Simulation summary

Q: What does DFT (r2SCAN) give for NbRhIrZn (F-43m)?
A: The unscreened plasma energy of free electrons is 3.42 eV, the lowest plasmon is 15.65 eV, the sunlight absorbed by an opaque piece is 47 %, the daylight through a 10 nm film is 21 % and the mean interband ε2 from 800 to 2500 nm is 29.

Task: estimate the DFT (r2SCAN) result for Ba3Ge4Si2 (C2/m).
Answer: colour CIELAB (L*) 70, colour CIELAB (a*) -1, colour CIELAB (b*) -2 and colour CIELAB (C*) 3

Q: What does DFT (r2SCAN) give for ZnRhF6 (R-3)?
A: The effective density of valence states at 300 K is 2.2e+21 per cm³, the distance to the next valence band of its spin is 0.00 eV and the distance to the valence top of the other spin is 0.29 eV.

Q: What does DFT (r2SCAN) give for Sr2Fe2OSe2F2 (I4/mmm)?
A: The Neel temperature is 111 K, the mean field temperature is 297 K, the Curie Weiss temperature is -114 K, the magnon bandwidth is 52 meV and the fastest magnon speed is 15 km/s.

Task: estimate the r2SCAN+rVV10 result for Ga3PTe3 (Cm).
Answer: formation energy -0.4 eV/atom

Q: What does r2SCAN+rVV10 give for Rb3U2NpSe6 (C2/m)?
A: The electron density of states mass is 1.1 m_e, the effective density of conduction states at 300 K is 2.9e+19 per cm³, the distance to the next conduction band of its spin is 0.01 eV, the hole mass is 4.1 m_e, the hole density of states mass is 4.7 m_e and the effective density of valence states at 300 K is 2.6e+20 per cm³.

Q: What does r2SCAN+rVV10 give for C18H20 (P21/c)?
A: The formation energy is -0.1 eV/atom.

Task: estimate the r2SCAN+rVV10 result for C20H28N4NiO14 (P-1).
Answer: calculated least direct gap 2.78 eV

Task: estimate the r2SCAN with spin–orbit coupling result for Ca2MgTeO6 (C2/m).
Answer: r2SCAN gap with the coupling 3.97 eV

Task: estimate the DFT (r2SCAN) result for PtSi (P4/nmm) (remark: metallic, and in good metals electrons carry most of the heat).
Answer: electronic thermal conductivity by Wiedemann Franz at 300 K (PBEsol) 77 W/(m K), bulk over shear modulus 2.15, longitudinal sound speed 4.99 km/s, transverse sound speed 2.67 km/s, mean sound speed 2.99 km/s, Debye temperature 364 K and minimum lattice thermal conductivity 0.97 W/(m K)

Task: estimate the r2SCAN+rVV10 result for Sr3PtP2 (Pnma).
Answer: volume 26 Å³/atom

Q: What does DFT (r2SCAN) give for LaNiP (P63/mmc)?
A: The mean Bader charge (La) is 1.55 e, the mean Bader charge (Ni) is -0.33 e and the mean Bader charge (P) is -1.23 e.

Task: estimate the DFT (r2SCAN) result for Mg2VN3 (Cmc21).
Answer: mean electron effective mass 1.50 m_e

Q: What does r2SCAN+rVV10 give for YCoB (P4/nmm) (remark: metallic, and in good metals electrons carry most of the heat)?
A: The bulk over shear modulus is 1.38, the longitudinal sound speed is 5.84 km/s, the transverse sound speed is 3.55 km/s, the mean sound speed is 3.92 km/s, the Debye temperature is 467 K and the minimum lattice thermal conductivity is 1.2 W/(m K).

Q: What does r2SCAN+rVV10 shifted to the HSE06 gap give for C24H24O18Yb2 (P-1)?
A: The refractive index at 589 nm (at 32° from b) is 1.55, the refractive index at 589 nm (at 49° from a) is 1.65 and the refractive index at 589 nm (at 38° from c) is 1.76.

Task: estimate the r2SCAN+rVV10 result for EuPo (Fm-3m).
Answer: reflectance (450 nm) 30 %, reflectance (550 nm) 24 %, reflectance (633 nm) 22 % and reflectance (650 nm) 22 %

Task: estimate the r2SCAN+rVV10 result for Ni5PtTe12 (C2/m).
Answer: volume 24 Å³/atom

Task: estimate the DFT (r2SCAN) result for Ba2Pd2Ag15 (R-3m).
Answer: resistivity times mean free path along worst axis 22.0 ×10⁻¹⁶ Ω m²

Q: What does DFT (r2SCAN) give for Ti6PdSn (Pm-3)?
A: The shear modulus is 61.0 GPa, the Young's modulus is 158 GPa, the Poisson ratio is 0.30, the density is 6.29 g/cm³, the hydrostatic bulk modulus is 131 GPa and the universal anisotropy index is 0.09.

Q: What does r2SCAN+rVV10 give for FrTl5Cl6 (C2/m)?
A: The distance to the next valence band is 0.35 eV.

Q: What does hybrid DFT (HSE06) give for KGaCl3 (P21/c)?
A: The calculated band gap is 5.3 eV.

Q: What does r2SCAN shifted to the HSE06 gap give for Dy5Tc2O12 (C2/m) (remark: 4f levels left out)?
A: The calculated onset above band gap is 0.11 eV, the onset of direct absorption at 10 per μm is 1.31 eV, the direct absorption at 589 nm is 0.00 per μm and the efficiency of an ideal solar cell 0.5 μm thick by direct absorption is 16.4 %.

Task: estimate the DFT (r2SCAN) result for BaAg2In3 (Cmcm).
Answer: calculated band gap 0.0 eV

Task: estimate the DFT (r2SCAN) result for ordered Mg0.25Zn0.75Zr (P4/mmm).
Answer: shear modulus 45.4 GPa, Young's modulus 119 GPa, Poisson ratio 0.31, density 6.36 g/cm³, hydrostatic bulk modulus 101 GPa and universal anisotropy index 1.9

Q: What does r2SCAN+rVV10 shifted to the HSE06 gap give for Sr11P10 (Immm)?
A: The refractive index at 589 nm (along a) is 3.60, the refractive index at 589 nm (along b) is 3.86 and the refractive index at 589 nm (along c) is 3.63.

Task: estimate the r2SCAN shifted to the HSE06 gap with spin–orbit coupling result for BiSeI (Pnma).
Answer: refractive index at 589 nm (along a) 3.69, refractive index at 589 nm (along b) 4.27 and refractive index at 589 nm (along c) 4.11

Task: estimate the r2SCAN with spin–orbit coupling result for C13H9Cu2IN4 (P21/m).
Answer: valence spin splitting 0.00 meV, valence spin splitting coefficient α 0.00 eV Å, conduction spin splitting 0.00 meV and conduction spin splitting coefficient α 0.00 eV Å

Q: What does r2SCAN shifted to the HSE06 gap give for Na4CdH6 (Cc)?
A: The refractive index at long wavelengths is 1.66, the electronic permittivity is 2.75, the refractive index at 589 nm is 1.71, the birefringence at long wavelengths is 0.018, the birefringence at 589 nm is 0.020 and the Abbe number is 20.

Task: estimate the r2SCAN+rVV10 result for LaAmI4 (C2/c).
Answer: sizes of spin moments (with spin-orbit coupling, Am) 6.59 μB

Q: What does DFT (r2SCAN) give for Ca3Hf2TiAs6 (C2/m)?
A: The electrons per atom (filled shells, Hf 5d) is 2.8, the electrons per atom (filled shells, Ti 3d) is 2.6, the band centre from the Fermi level (filled shells, Ti 3d) is -2.45 eV, the electrons per atom (filled shells, As 4s) is 1.7, the band centre from the Fermi level (filled shells, As 4s) is -10.67 eV and the electrons per atom (filled shells, As 4p) is 4.3.

Task: estimate the r2SCAN+rVV10 shifted to the HSE06 gap result for sulvanite-type Cu3VTe4 (P-43m).
Answer: refractive index at long wavelengths 3.39, electronic permittivity 11.5, refractive index at 589 nm 4.42, onset of direct absorption at 1 per μm 1.63 eV, calculated onset above band gap 0.53 eV and onset of direct absorption at 10 per μm 1.74 eV

Q: What does r2SCAN+rVV10 give for SrAgBrCl2 (P21/m)?
A: The electron density of states mass is 0.48 m_e, the effective density of conduction states at 300 K is 8.4e+18 per cm³, the distance to the next conduction band is 1.11 eV, the hole mass is 4.3 m_e, the hole density of states mass is 11 m_e and the effective density of valence states at 300 K is 9.7e+20 per cm³.